tetragonal Co2Sr2OSe2F2 (space group I4/mmm) (at 12 GPa) was studied in DFT-PBEsol, where its calculated bandgap energy equals 0.00 eV. Within DFT-r2SCAN, tetragonal GaTlLi2Te4 (space group I-4) ([001] axis strained uniaxially by +2%) (remark: doubtful: two programs disagree under PBEsol) is found to have a calculated bandgap energy of 1.25 eV. tetragonal TaLaAs (space group P4/nmm) (lattice parameters set to LaZrAs values) was studied in HSEsol, where its calculated bandgap energy equals 0.00 eV. monoclinic SnHfSr2O6 (space group C2/m) was studied in DFT-r2SCAN, where its calculated bandgap energy equals 4.94 eV.